| formula | case | functional | remark | result |
|---|---|---|---|---|
| gaseous GaBr3(py) | name: tribromo(pyridine)gallium | ωB97M-V//ωB97X-D3(BJ) | - | Br 4p contribution to the hole orbital after ionisation without geometry relaxation 100 %; root-mean-square radius of the orbital emptied on vertical ionisation 2.4 angstrom |
| gaseous MnOBr | name: bromooxomanganese | ωB97M-V//ωB97X-D3(BJ) | spin-contaminated | Br 4p contribution to the hole orbital after ionisation without geometry relaxation 69 %; O 2p contribution to the hole orbital after ionisation without geometry relaxation 18 %; Mn 3d contribution to the hole orbital after ionisation without geometry relaxation 12 %; root-mean-square radius of the orbital emptied on vertical ionisation 2.0 angstrom |
| gaseous PFBr2 | name: dibromofluorophosphine | ωB97M-V//ωB97X-D3(BJ) | - | Br 4p contribution to the hole orbital after ionisation without geometry relaxation 54 %; P 3p contribution to the hole orbital after ionisation without geometry relaxation 24 %; P 3s contribution to the hole orbital after ionisation without geometry relaxation 15 %; F 2p contribution to the hole orbital after ionisation without geometry relaxation 5 %; root-mean-square radius of the orbital emptied on vertical ionisation 2.0 angstrom |
| gaseous PdBr | name: palladium monobromide | ωB97M-V//ωB97X-D3(BJ) | - | Br 4p contribution to the hole orbital after ionisation without geometry relaxation 85 %; Pd 4d contribution to the hole orbital after ionisation without geometry relaxation 14 %; root-mean-square radius of the orbital emptied on vertical ionisation 1.6 angstrom |
| gaseous NiOBr | name: bromooxonickel | ωB97M-V//ωB97X-D3(BJ) | spin-contaminated | Br 4p contribution to the hole orbital after ionisation without geometry relaxation 93 %; Ni 3d contribution to the hole orbital after ionisation without geometry relaxation 6 %; root-mean-square radius of the orbital emptied on vertical ionisation 1.4 angstrom |
| gaseous ZrCl3Br | name: bromotrichlorozirconium | ωB97M-V//ωB97X-D3(BJ) | - | Br 4p contribution to the hole orbital after ionisation without geometry relaxation 81 %; Cl 3p contribution to the hole orbital after ionisation without geometry relaxation 16 %; root-mean-square radius of the orbital emptied on vertical ionisation 1.9 angstrom |
| gaseous InHBr2 | name: dibromohydridoindium | ωB97M-V//ωB97X-D3(BJ) | - | Br 4p contribution to the hole orbital after ionisation without geometry relaxation 96 %; root-mean-square radius of the orbital emptied on vertical ionisation 1.9 angstrom |
| gaseous NH2Br | name: bromoamine | ωB97M-V//ωB97X-D3(BJ) | - | Br 4p contribution to the hole orbital after ionisation without geometry relaxation 59 %; N 2p contribution to the hole orbital after ionisation without geometry relaxation 35 %; N 2s contribution to the hole orbital after ionisation without geometry relaxation 4 %; root-mean-square radius of the orbital emptied on vertical ionisation 1.5 angstrom |